formula; symmetry; system; theory; remark; result
rhombohedral CaNiF6; R-3; O atom occupying a F lattice site (O_F), 1 in 24; PBEsol; -; substitution energy 3.01 eV
tetragonal Hf2NbTe2; I4/mmm; neutral Te on the Hf site (Te_Hf), 25-atom cell; optPBE-vdW; -; density of states within about 0.4 eV of the Fermi level 0.521 states/eV per atom
tetragonal SrIrSi; P4/nmm; (100) surface plane, 8.2 Å film; HSEsol; -; density of states within about 0.2 eV of the Fermi level 0.428 states/eV per atom
cubic Co8Mn3AlGa4; Pm-3m; -; PBEsol+DMFT; -; "largest lasting moment of a d shell in the paramagnet 3.339 μB; largest instantaneous moment of a d shell 3.539 μB"
cubic AuInSb; F-43m; neutral Sb on the Au site (Sb_Au), 48-atom cell, from the pure elements; r2SCAN+D3(BJ)-ATM+SOC; doubtful; defect formation energy 0.93 eV
rhombohedral Hf2WTiC4; R3m; (11-20) surface plane, 4.7 Å film; r2SCAN+SOC; -; work function 3.90 eV
BaNb7O9; P4/mmm; Zn substituting for Nb (site 3 of 3), 1 in 14; PBEsol; -; substitution energy 2.56 eV
monoclinic Pt2S2SeTe; Cm; -; HSE06; doubtful: the average over energy may be far from the value at the Fermi level itself, and can even change the other way; density of states within about 0.4 eV of the Fermi level 0.086 states/eV per atom
rhombohedral Mn2Cr3AlS8; R-3m; neutral Mn vacancy (V_Mn), 28-atom cell, from the pure elements; r2SCAN; -; defect formation energy 3.87 eV
tetragonal Ca2PtPd3Si4; P-4m2; neutral Ca on the Pd site (Ca_Pd) (4-fold site), 40-atom cell, from the pure elements; HSE06; doubtful: it includes the strain energy of another functional's geometry; defect formation energy 2.15 eV
hexagonal YCuIn; P-62m; -; HSE06; -; density of states within about 0.4 eV of the Fermi level 0.382 states/eV per atom
hexagonal LaRhGa; P-62m; (10-10) surface plane, 12.3 Å film; r2SCAN+SOC; -; work function 2.52 eV
tetragonal Rh2CoSn; I4/mmm; (100) surface plane, 4.0 Å film; PET-OMat-S (machine-learned potential); -; surface energy 1.56 J/m²
Rb2PdH4; P42/mnm; (100) surface, 14.5 Å film; PET-OMAD-S (machine-learned potential); -; surface energy 0.20 J/m²
hexagonal Sc5As3; P63/mcm; neutral Sc vacancy (V_Sc) (8-fold site), 48-atom cell, Sc-rich; r2SCAN; -; defect formation energy 0.71 eV
rhombohedral TiNb2Mo4Al; R-3m; (10-10) surface plane, 5.2 Å film; HSE06; -; work function 3.79 eV
hexagonal HfZrSbAs; P63mc; Ti atom occupying a Zr lattice site (Ti_Zr), 1 in 8; r2SCAN; -; density of states within about 0.4 eV of the Fermi level 0.316 states/eV per atom
monoclinic In4Al2NP5; Pm; Ge atom occupying an Al lattice site (Ge_Al) (site 2 of 2), 1 in 4; LDA; doubtful: it includes the strain energy of another functional's geometry; substitution energy 1.53 eV
monoclinic GaAl4NAs4; Cm; Si atom occupying an As lattice site (Si_As) (site 1 of 4), 1 in 20; r2SCAN; -; substitution energy 2.16 eV
Mo2SSe2Te; -; Sb atom occupying a Se lattice site (Sb_Se) (site 2 of 2) in a sheet, 1 in 12; PBEsol; -; substitution energy 1.92 eV
orthorhombic BaAg2VS4; I222; (010) surface plane, 3.5 Å film; HSE06; -; electron affinity 3.85 eV
Nb2MoZn; P4/mmm; -; PBEsol; -; volume 16.0 Å³ per atom
monoclinic Ag4Al3; Cm; (010) surface plane, 4.4 Å film; r2SCAN+D3(BJ); -; work function 4.45 eV
pyrite-type iron ditelluride; -; (001) surface plane, 12.4 Å film; HISS; doubtful: this k-mesh is coarse for a metal; electron affinity 4.29 eV